First-principles data

[PBEsol on HSE06 geometries] diamond (C), selenium on a lattice site (SeC), charge +1, spin 1/2, about Cs symmetry, nucleus: Se with 4 C at 1.79 to 1.84 Å, part of the defect and with the most spin (remark: the isotropic part lacks core polarization; in a test radical the isotropic part was over 25% off the all-electron value): isotropic ⁷⁷Se hyperfine coupling a = 1572 MHz, axial ⁷⁷Se hyperfine coupling b (A∥ = a + 2b) = 119 MHz
[hybrid DFT (HSE06)] AlN, selenium substitutional on nitrogen (SeN), charge 0, spin 1/2, about Cs symmetry, nucleus: Se with 4 Al at 2.28 to 2.36 Å, part of the defect, 2.36 Å from the atom with the most spin (remark: the isotropic part lacks core polarization; in a test radical the isotropic part was over 25% off the all-electron value): isotropic ⁷⁷Se hyperfine coupling a = -3.77 MHz, axial ⁷⁷Se hyperfine coupling b (A∥ = a + 2b) = 0.31 MHz
[hybrid DFT (HSE06)] Si, selenium–gold complex (SeSi–AuSi), charge 0, spin 1/2, about Cs symmetry, nucleus: Se with 3 Si at 2.42 Å and 1 Au at 2.76 Å, part of the defect, 2.76 Å from the atom with the most spin (remark: sensitive to the k-mesh; rough, as it's sensitive to the k-mesh; the isotropic part lacks core polarization; in a test radical the isotropic part was over 25% off the all-electron value): isotropic ⁷⁷Se hyperfine coupling a = -13.5 MHz, axial ⁷⁷Se hyperfine coupling b (A∥ = a + 2b) = 1.88 MHz
[hybrid DFT (HSE06)] monoclinic Ga2O3, selenium substitutional on oxygen (SeO), charge +3, spin 1/2, on the O site with 3 Ga at a mean 1.91 Å, about C1 symmetry, nucleus: Se with 1 O at 1.78 Å and 3 Ga at 2.51 to 2.89 Å, part of the defect and with the most spin (remark: this charge is never the stable one; the isotropic part lacks core polarization; in a test radical the isotropic part was over 25% off the all-electron value): isotropic ⁷⁷Se hyperfine coupling a = 48.4 MHz, axial ⁷⁷Se hyperfine coupling b (A∥ = a + 2b) = 361 MHz